BaSr4O5 (Immm), (010) surface, 5.2 Å film by PBE -> CBM depth below vacuum 1.07 eV
(10-10) anti-NiAs-type NbN surface, 10.3 Å thick film by PBE -> WF 3.70 eV [experimental value: NbN (phase not stated): work function 3.92 eV]